crystal, space group, system, functional, remark, result
interstitial W in organosilicate glass (SiCOH) with a CH3/Si ratio of 2/3, -, "in the 0 charge state, mean over the most stable site of each cell", r²SCAN, the glass is a bond-switching model, net Bader charge of W 1.71 e; total spin magnetic moment 0.5 μB
A-lanthanum oxide, -, "Co_La, M_tot = 2 μ_B at q = -2, M_tot = 1 μ_B at q = -3", DD-r2SCAN, it has rearranged away from the named sites; a lower electronic state was found; the host also self-traps holes; such values missed their lab check, luminescence band width at 0 K for capture of a hole by the defect with charge -3 0.49 eV
clean InP(110) slab, -, "etch step Br2(g) → Br (on 1 In) + Br (on 1 P) (Br2 breaking its Br-Br bond), 1.47 nm² supercell", r2SCAN+rVV10, the saddle may be that of another motion, Bader charge of the reacting In atom at the transition state 0.95 e
amorphous In-Zn oxide (In:Zn = 1:5), -, "In atom (bonded to 4 O; 3.19 Å from the defect) at interstitial H (charge -1; as H on metal; nearest metals In at 1.8 Å, Zn at 2.7 Å, In at 2.8 Å, Zn at 2.9 Å and Zn at 2.9 Å)", LAK on r2SCAN geometries, "such values missed their lab check, which had only other elements; a learned potential made the glass; usually not the lowest form at this charge; includes a lasting rearrangement of the glass", C_Q (e²qQ/h) of ¹¹⁵In -167 MHz
zinc-blende gallium arsenide, -, "Si_Ga–Zn_Ga center, lowest formation energy configuration for each q", r²SCAN, -, "P_min (q = 0), lowest principal value of the elastic dipole tensor Pij (P > 0 for expansion) -2.1 eV; intermediate eigenvalue of the elastic dipole tensor in charge state 0 (positive for lattice expansion) -1.9 eV; largest principal value of the elastic dipole tensor in charge state 0 (positive for lattice expansion) -1.9 eV"
amorphous gallium zinc oxide with an atomic Ga:Zn ratio of 1:5, -, "O atom (neighbours Zn at 1.95 Å (which has 3 O), Zn at 1.97 Å (4 O), Zn at 2.02 Å (4 O), Zn at 2.02 Å (4 O); 2.99 Å from the defect) at an O vacancy (charge 0; the missing O was bonded to 2 Ga and 1 Zn; nearest metals Ga at 1.5 Å, Ga at 1.5 Å, Zn at 2.1 Å, Zn at 3.0 Å and Zn at 3.4 Å)", r²SCAN, not checked against measurements; a learned potential made the glass; with the core hole its sign may differ, initial-state ΔBE(O 1s) vs. the O mean in the defect-free film 0.34 eV; initial-state ΔBE(O 1s) vs. the same atom without the defect 0.19 eV
fluorine-passivated α-Al2O3(0001) with 10.2 fluorine atoms per nm², -, "ligand transfer F* + AlCl(CH3)2 → CH3* + AlFCl(CH3), which hands CH3 to a top Al atom (originally bonded to 2 O and 2 F; already with 1 CH3 in place of as many F), 1.37 nm² supercell", ωB97M-V//r2SCAN+rVV10, not checked against measurements; the ligand ends on another atom; the starting surface has a lower form, reaction energy from the separated reactants to the separated products -0.27 eV; product desorption energy 0.12 eV
the aqueous cleavage of the B-O bond of B(OH)F-OSi(OH)3 (a cluster model of borosilicate glass) by water (helped by H3PO4), -, "3 further explicit waters, etchant at 1 mol/L, associative path", ωB97M-V/C-PCM//B3LYP-D4, "this method missed its lab check; rough, as its top isn't a saddle", "overall free-energy barrier ΔG‡ (25 °C, largest climb from the reactants or any earlier minimum, even an off-pathway one) 52.8 kJ/mol; log10 of the per-bond transition state theory rate in s⁻¹ at 25 °C in 1 M etchant 3.5"
single S atom inserted into amorphous Ta2N, -, "mean of the supercells, without zero-point correction", RPBE on rescaled r2SCAN geometries, "not checked against measurements; a most stable site has a host atom moved to another place, and a lower one may have been missed; an unconverged hop may be higher; for H in metallic glasses such barriers are mostly above the measured ones; a learned potential made the glass", "Ea,diff 3.52 eV"
the gas-phase ion-pair formation e⁻ + MgCp(NEt2) → MgCp⁻ + NEt2⁺ (rearranged) + e⁻, -, -, r2SCAN-D4//ωB97X-D3(BJ), not checked against measurements, thermodynamic energy threshold E_thr at 0 K 7.29 eV
"initially bare Ru(10-10), after adsorbing 17.4 Cl per nm²", -, "reaction 1/2 Cl2(g) → Cl(surface), 0.92 nm² cell", r2SCAN+rVV10, "this method missed its lab check; a rebuilt layer, which a real surface needn't reach; its electronic state is in doubt; r2SCAN+rVV10's magnetism here may be an artefact", mean differential reaction energy over the range from zero to this coverage -1.59 eV; mean ΔE_rxn from 13.1 nm⁻² up to this coverage -0.57 eV
bare rutile GeO2(110), -, "ordered monolayer of the amine C12H27N (R-NH2 → RNH2*, R = dodecyl), 3.74 molecules per nm², 2 per cell", rev-vdW-DF2, not checked against measurements; sensitive to the slab's thickness, reaction energy per molecule relative to the uncoated surface and gas-phase molecules (negative = favorable) -2.43 eV; energy change per unit area on reaction of the gas with the uncoated surface (negative if energy is released) -9.1 eV/nm²
"SiF3–OSiH3 + H2O (aqueous Si–O cleavage, SiO2 cluster model)", -, "no further explicit waters, etchant at 1 mol/L, associative path", B3LYP-D4/C-PCM, this method missed its lab check, Gibbs free energy at 25 °C of the upper point relative to the lower point (points taken from the ωB97M-V barrier) 116.5 kJ/mol
Mo at the Σ11 (113)[1-10] symmetric tilt grain boundary in fcc Rh, -, "substituting for Rh, 8.35 solute atoms per nm²", r2SCAN + Landauer transport, this method missed its lab check on pure metals' clean boundaries; the solute hardly binds there; the solute's site lies off the boundary plane; may not be converged, RA_doped − RA_clean 0.299 fΩ m²; AR 0.493 fΩ m²; mean electron reflectance 53.7 %; area-normalized Landauer conductance 1.090 ×10¹⁵ S/m²
H3PO4-assisted hydrolysis of the Si–N bond in the silicon nitride cluster model Si(NHSiH3)2(NH2)-NH2 in aqueous solution, -, "3 additional explicit water molecules, 1 M etchant, associative mechanism", LC-ωPBE-D3(BJ)/SMD//B3LYP-D4, this method missed its lab check; the change with temperature is unreliable; another of the molecules may react from a side branch more easily; ωB97M-V's Si-N barriers are far below those from measured etch rates, log10 of the per-bond transition state theory rate in s⁻¹ at 80 °C in 1 M etchant 5.3; log10 of the per-bond transition state theory rate in s⁻¹ at 160 °C in 1 M etchant 6.6
"SiH3(NMe2) adsorbed on bare tetragonal SrTiO3(001), SrO-ended", -, "molecular adsorbate, areal density 0.83 nm⁻²", r2SCAN+rVV10, the real surface's reconstruction is left out, "slab deformation energy 0.49 eV; distortion energy of the adsorbate, E_dist,ads 2.49 eV; E_int between the deformed adsorbate and surface -5.10 eV; ΔEc,nl on adsorption (nonlocal dispersion term) -0.35 eV"
gaseous MoH(OSiF(OSiH3)2)(CO)5, -, -, ωB97X-D3(BJ), -, molecular dipole moment 2.59 D
cristobalite-like germanium diselenide, I-42d, Co_Ge, HSE, less sure for a partly filled d or f shell; the host's gap may be too narrow; this method missed its lab check, ε(0/1−) − Ev 0.51 eV; Ec − ε(0/1−) 1.93 eV; ε(1−/2−) − Ev 1.09 eV; Ec − ε(1−/2−) 1.36 eV
Ga2O3 with an amorphous structure, -, H on metal at an O vacancy holding two H (charge 0), r²SCAN, "such values missed their lab check, which had only other elements; a learned potential made the glass", "avg. absolute ²H QCC (C_Q, 16 sites) 0.078 MHz; lower end of the range of ²H C_Q magnitudes at 16 sites 0.050 MHz; largest ²H NMR quadrupolar coupling magnitude C_Q in a set of 16 sites 0.106 MHz; spread (1 s.d.) in the absolute value of the nuclear quadrupole coupling constant C_Q of ²H among 16 sites 0.015 MHz; mean magnitude of the nuclear quadrupole coupling constant C_Q of ²H over the 5 sites bonded to 1 Ga 0.078 MHz; mean magnitude of the nuclear quadrupole coupling constant C_Q of ²H over the 10 sites bonded to 2 Ga 0.079 MHz"
N_Si near the SiO2/Si(001) interface, -, "1.5 Å from interface 2 into the Si, bonds to 2 O and 2 Si", HSE, one site in one model; a nearby site is lower; a lower state of another sort isn't counted; includes a wider rearrangement of the stack; its rebonding leaves an atom further out short of a bond; this method missed its lab check, "Et − Ev (0/-1), Si 0.38 eV; E_CBM(Si) − ε(0/-1) 0.74 eV; Fermi level above the amorphous SiO2 VBM at which charge states 0 and -1 have equal formation energy 4.24 eV; (0/-1) charge transition level below the CBM of amorphous SiO2 3.23 eV"
m-hafnium oxide, -, "S_O–H_i center, charge 0, spin 1/2, on the O site with 3 Hf at a mean 2.08 Å, about C1 symmetry, nucleus: O with 3 Hf at 2.05 to 2.13 Å and 1 H at 2.20 Å, 2.2 Å from the atom with the most spin", PBEsol on HSE06 geometries, this charge is never the stable one, isotropic ¹⁷O HFCC -20.4 MHz; ¹⁷O dipolar hyperfine coupling T (A∥ = a_iso + 2T) -7.04 MHz; ¹⁷O quadrupole coupling constant 0.87 MHz; Voronoi spin population of the atom 0.043 electrons
elementary step AlH(N(CH3)2)2* → N(CH3)2* + AlH(N(CH3)2)* on Al/Ru-terminated RuAl(110), -, -, rev-vdW-DF2, this method missed its lab check, "ETS − EIS, with the adsorbed reactant as initial state 0.60 eV; saddle-point energy with respect to the gaseous reactant -2.88 eV"
cubic ordered Ga0.25Al0.75P, P-43m, "O_i, ordered phase of the alloy, optimal growth conditions for incorporation, O chemical potential -4.52 eV relative to its elemental reference", r2SCAN with HSE06 band edges, a lower state may be missing; not checked against measurements, ΔEf(q = 0) with the Fermi energy at the VBM 2.77 eV; ΔEf(q = -2) with the Fermi energy at the VBM 6.04 eV; formation energy with the Fermi level at midgap 2.77 eV
pristine Ge(100) in the p(2×2) asymmetric-dimer structure, -, "band of the skeletal bend at N bonded to two C and Ge (mixed with the skeletal bend at Ge bonded to three Ge and N; one mode per cell) at the reacting site after the step Hf(NEtMe)4 → Hf(NEtMe)3* + NEtMe*, 1.3 nm² surface cell", GGA-PBEsol, "not checked against measurements; another conformer than in r2SCAN+rVV10; the product may have lower forms; rough, from few k-points", "absolute IR intensity A per cell (E ∥ surface, both directions summed) 36 km/mol"
rhombohedral ordered PbZr0.5Ti0.5O3, R3m, "Mn_i, growth conditions chosen to minimise the dopant's formation energy, Mn chemical potential -1.7 eV referenced to the element", r2SCAN with HSE06 band edges, a lower state may be missing; not checked against measurements, ΔEf(q = -1) with the Fermi energy at the VBM 8.16 eV; formation energy with the Fermi level at midgap 0.82 eV
monoclinic ZrO2, P21/c, "Ta on Zr's site next to Y on Zr's site, charge -1, spin 1/2, about C1 symmetry, nucleus: Zr with 7 O at 2.01 to 2.31 Å, 3.93 Å from the atom with the most spin", PBEsol on HSE06 geometries, not checked against measurements, ⁹¹Zr quadrupole coupling constant CQ -28.4 MHz
antimony telluride, -, "Sb primary knock-on atom (PKA), tetradymite, 140-atom cell, T = 0 K, lattice relaxed with r2SCAN+rVV10, knock-on atom with 6 Te neighbours, direction about 3° from pointing straight away from one of them, 3° from pointing straight at a bonded neighbour, 127° to the c axis, 0.2 Å miss distance from the Te atom 3.2 Å ahead", r2SCAN molecular dynamics, -, "largest single-atom E_kin excluding the struck atom, following a recoil of 6.91 eV 4.1 eV; largest single-atom E_kin excluding the struck atom, following a recoil of 9.95 eV 6.4 eV; largest single-atom E_kin excluding the struck atom, following a recoil of 11.9 eV 8.0 eV; largest single-atom E_kin excluding the struck atom, following a recoil of 14.3 eV 9.9 eV; largest single-atom E_kin excluding the struck atom, following a recoil of 17.2 eV 12.4 eV; largest single-atom E_kin excluding the struck atom, following a recoil of 20.6 eV 15.2 eV"
gas-phase dissociation Ni(OH)(hfac) → Ni(hfac) + OH, -, hfac: hexafluoroacetylacetonato, r2SCAN-D4//ωB97X-D3(BJ), not checked against measurements, bond dissociation energy (BDE) at 0 K 3.54 eV
reaction ScCp3(g) + SiHCl3(g) + 5/2 H2(g) → ScSi(s) + 3 CpH(g) + 3 HCl(g), -, -, ωB97M(2) with measured sublimation enthalpies and rev-vdW-DF2's formation energy of the solid, the same calculation in ωB97M-V missed its lab check, reaction enthalpy at 298 K 3.99 eV
zinc-blende Si0.5Ge0.5, -, "B_Si–F_i center, ordered alloy, spin-1/2 defect with charge -1, symmetry close to C_3v", HSE, this charge is never the stable one; probably depends on the cell's size, total boron spin population 0.01 electrons; total fluorine spin population 0.04 electrons; total germanium spin population 0.58 electrons; total silicon spin population 0.37 electrons
non-crystalline In–Ga–Zn oxide with [In]:[Ga]:[Zn] = 10:1:1, -, "In atom (bonded to 5 O; 2.47 Å from the defect) at interstitial H (charge -1; as a hydroxyl; nearest metals In at 2.3 Å, Zn at 2.4 Å, In at 2.5 Å, In at 2.7 Å and In at 2.9 Å)", HSE06 on r2SCAN geometries, "such values missed their lab check, which had only other elements; a learned potential made the glass; it may ionize in a larger cell; metals trap two of the electrons, and in HSE06 such forms are almost never as stable as charge +1; includes a lasting rearrangement of the glass", C_Q (e²qQ/h) of ¹¹⁵In -72 MHz
unterminated 4H-SiC(11-20) surface, -, "N atom (bonded to 2 C and Hf) of intact adsorbed Hf(NMe2)4, coverage 0.93 × 10¹⁴ cm⁻²", r2SCAN+rVV10, "partly dissociated, with a bond stretched by over 18%", d(N–C) 1.45 Å; d(N–Hf) 2.05 Å; vertical distance above the highest heavy atom of the adsorbate-free surface 3.9 Å